DFT results

compound; symmetry; system; theory; remark; result
In2AsSb (1 1 0) surface; Pmc21; 15.4 Å film; HSEsol; -; electron affinity 4.2 eV
InGa5N6 (1 0 0) surface; C2; 14.6 Å film; HSE06; -; electron affinity 4.0 eV
VNi2Ge; P21/m; -; HSE06; -; density of states within about 0.2 eV of the Fermi level 0.382 states/eV per atom
TiTaNbRu3 (1 1 0) surface; P4mm; 4.3 Å film; r²SCAN; -; surface energy 2.4 J/m2
In2Al2P3As; P3m1; neutral missing Al atom (next to 1 As and 3 P), 32-atom cell; LDA; doubtful: the moment doesn't fit the electron count, so bands are partly filled on this k-mesh; "net spin moment of the cell 1.338 μB; largest spin moment on one atom 0.306 μB"
fcc Co; -; -; PBEsol+DMFT; -; "largest lasting moment of a d shell in the paramagnet 0.603 μB; largest instantaneous moment of a d shell 1.575 μB; mass enhancement of the quasiparticles 1.964"
Hf2CrN3; Immm; (001) surface, 9.2 Å film; PBEsol+SOC; -; calculated band gap 0.0 eV
Bi2I5Br; P1; -; SCAN+rVV10; -; energy of mixing from BiBr3 and BiI3 in the R-3 structure 3.393 meV/atom
wurtzite CdTe; -; substitutional Co impurity at the Cd site, 1 in 18; r²SCAN; -; "lattice constant a 4.607 Å; lattice constant c 7.562 Å; mean distance from the doped site to its 4 nearest neighbours 2.627 Å; change in volume per atom -1.503 %"
In6NAs5; P3m1; neutral As-on-In antisite (site 6 of 6), 36-atom cell, from the pure elements; r2SCAN+D3(BJ)+SOC; doubtful: it includes the strain energy of another functional's geometry; formation energy 1.9 eV
In2S3; Pbam; sheet, 2 layers; r2SCAN+D3(BJ); -; ionization energy 6.6 eV
FePt4; R-3m; substitutional Au impurity at the Fe site, 1 in 7; r²SCAN; -; "density of states within about 0.4 eV of the Fermi level 0.988 states/eV per atom; spin polarisation near the Fermi level -12.93 %; net spin moment of the cell 25.72 μB; largest spin moment on one atom 3.250 μB"
HgMoNiIr; I4/mmm; -; PBEsol; -; bulk modulus 209 GPa
SnGe; Pmma; (001) surface, 12.3 Å film, hydrogen-capped; r²SCAN; -; "distance between the film's outermost nuclei other than H 10.51 Å; shortest distance between two atoms other than H 2.544 Å"
MoCr4 (1 0 1) surface; I4/m; 10.6 Å film; WC; -; density of states within about 0.2 eV of the Fermi level 1.002 states/eV per atom
rock-salt PbSe; Fm-3m; Gd substituting for Pb, 1 in 16; HSE06; doubtful; largest spin moment on one atom 6.882 μB